Computed values

Task: estimate the DFT (r2SCAN) result for the recoil ejection of F from the surface of Si(100)-(2×1), with one F on each dimer atom (kick along the outward normal to the F atom, which has 1 F-Si bond to the surface and is outermost, 1.18 nm² cell at 0 K) (remark: this method missed its lab check on differences between elements' cohesive energies).
Answer: frozen-atom removal energy (to take neutral F far away with every atom frozen) 5.72 eV